SevenNet-0 (machine-learned potential) gives triclinic Al2B2AsP2Sb (space group P1, #1) an energy relative to the composition-weighted average of Al2B2As3Sb and Al2B2P3Sb in their Cm forms of -2.014 meV/atom.